Calculated properties

Task: estimate the HSE06 hybrid DFT result for α-NaCuPO₄.
Answer: sizes of the largest moments within atomic spheres (Cu) 0.77 μB

Task: estimate the HSE06 hybrid DFT result for PrBr2 (R3m) (remark: 4f moments left out).
Answer: sizes of the largest moments within atomic spheres (Pr) 0.33 μB

Q: What does HSE06 hybrid DFT give for NiMn₂O₆ (P3̄1m, no. 162)?
A: The sizes of the largest moments within atomic spheres (Mn) is 2.67 μB.

Q: What does HSE06 hybrid DFT give for Ba2AlWO6 (I4/mmm)?
A: The sizes of the largest moments within atomic spheres (W) is 0.41 μB.

Task: estimate the HSE06 hybrid DFT result for CsAg₂CeCl₆ (R3̄, no. 148).
Answer: sizes of the largest moments within atomic spheres (Ce) 0.98 μB

Task: estimate the HSE06 hybrid DFT result for CsYVBr₆ (P312, no. 149).
Answer: sizes of the largest moments within atomic spheres (V) 2.60 μB

Q: What does HSE06 hybrid DFT give for Ba2ZnTcO6 (Fm-3m)?
A: The sizes of the largest moments within atomic spheres (Tc) is 0.55 μB.

Q: What does HSE06 hybrid DFT give for PtIrO₄ (I4₁md, no. 109)?
A: The sizes of the largest moments within atomic spheres (Ir) is 0.42 μB and the sizes of the largest moments within atomic spheres (O) is 0.13 μB.

Q: What does HSE06 hybrid DFT give for LaCe₂YN₄ (P2/m, no. 10)?
A: The sizes of the largest moments within atomic spheres (Ce) is 0.90 μB.

Q: What does HSE06 hybrid DFT give for CaFe3Si2O8(OH) (P21/c)?
A: The sizes of the largest moments within atomic spheres (Fe) is 3.98 μB and the sizes of the largest moments within atomic spheres (O) is 0.10 μB.

Q: What does HSE06 hybrid DFT give for ordered Ta₀.₅Nb₀.₅S₂ (Pm, no. 6)?
A: The sizes of the largest moments within atomic spheres (Nb) is 0.54 μB and the sizes of the largest moments within atomic spheres (Ta) is 0.11 μB.

Task: estimate the HSE06 hybrid DFT result for BaMn₃Cr₄O₁₂ (Im3̄, no. 204).
Answer: sizes of the largest moments within atomic spheres (Mn) 3.40 μB and sizes of the largest moments within atomic spheres (Cr) 2.35 μB

Task: estimate the HSE06 hybrid DFT result for Tl₂CuPdCl₆ (I4/mmm, no. 139).
Answer: sizes of the largest moments within atomic spheres (Pd) 0.85 μB and sizes of the largest moments within atomic spheres (Cu) 0.23 μB

Task: estimate the HSE06 hybrid DFT result for CrCmTeO₆ (P3̄1c, no. 163).
Answer: sizes of the largest moments within atomic spheres (Cm) 6.49 μB and sizes of the largest moments within atomic spheres (Cr) 2.45 μB

Q: What does HSE06 hybrid DFT give for K₂NiWO₂(PO₄)₂ (P4₁2₁2, no. 92)?
A: The sizes of the largest moments within atomic spheres (Ni) is 1.74 μB.

Q: What does HSE06 hybrid DFT give for Mg14NiVO16 (Pmmm)?
A: The sizes of the largest moments within atomic spheres (V) is 2.20 μB and the sizes of the largest moments within atomic spheres (Ni) is 1.69 μB.

Q: What does HSE06 hybrid DFT give for Cs2RbRuO4 (C2)?
A: The sizes of the largest moments within atomic spheres (Ru) is 0.48 μB.

Task: estimate the HSE06 hybrid DFT result for RaSr3Mn4O12 (P-6m2).
Answer: sizes of the largest moments within atomic spheres (Mn) 2.59 μB

Q: What does HSE06 hybrid DFT give for Li₂MgRhO₄ (P2/m, no. 10)?
A: The sizes of the largest moments within atomic spheres (Rh) is 0.57 μB and the sizes of the largest moments within atomic spheres (O) is 0.12 μB.

Task: estimate the HSE06 hybrid DFT result for Nb₄MoSe₉S (R3m, no. 160).
Answer: sizes of the largest moments within atomic spheres (Nb) 0.59 μB

Q: What does HSE06 hybrid DFT give for Li₂Mn₂Br₇ (C2/m, no. 12)?
A: The sizes of the largest moments within atomic spheres (Mn) is 4.24 μB.

Q: What does HSE06 hybrid DFT give for Cu₃(P₂O₇)₂ (P1̄, no. 2)?
A: The sizes of the largest moments within atomic spheres (Cu) is 0.80 μB.

Q: What does HSE06 hybrid DFT give for SrV₄O₉ (P4/n, no. 85)?
A: The sizes of the largest moments within atomic spheres (V) is 0.70 μB.

Task: estimate the HSE06 hybrid DFT result for CsNiNbO2F4 (C2).
Answer: sizes of the largest moments within atomic spheres (Ni) 1.75 μB

Task: estimate the HSE06 hybrid DFT result for yttrium monotelluride (P6̄m2, no. 187).
Answer: sizes of the largest moments within atomic spheres (Y) 0.34 μB

Q: What does HSE06 hybrid DFT give for MnThBr₆ (P3̄1m, no. 162)?
A: The sizes of the largest moments within atomic spheres (Mn) is 4.56 μB.

Q: What does HSE06 hybrid DFT give for BaFe2F8 (C2)?
A: The sizes of the largest moments within atomic spheres (Fe) is 4.07 μB and the sizes of the largest moments within atomic spheres (F) is 0.12 μB.

Q: What does HSE06 hybrid DFT give for Bi-2234 (Sr₂Ca₃Bi₂Cu₄O₁₂)?
A: The sizes of the largest moments within atomic spheres (Cu) is 0.62 μB.

Task: estimate the HSE06 hybrid DFT result for Co₃Mn₃Nb₂O₁₆ (P1, no. 1).
Answer: sizes of the largest moments within atomic spheres (Mn) 2.66 μB, sizes of the largest moments within atomic spheres (Co) 1.12 μB and sizes of the largest moments within atomic spheres (O) 0.12 μB

Q: What does HSE06 hybrid DFT give for Rb2AgCaF6 (P4/mmm)?
A: The sizes of the largest moments within atomic spheres (Ag) is 0.62 μB.

Task: estimate the HSE06 hybrid DFT result for CsW₂O₆ (I4₁/amd, no. 141).
Answer: sizes of the largest moments within atomic spheres (W) 0.23 μB

Task: estimate the HSE06 hybrid DFT result for Sr₂AgOsO₆ (P1̄, no. 2).
Answer: sizes of the largest moments within atomic spheres (Os) 0.83 μB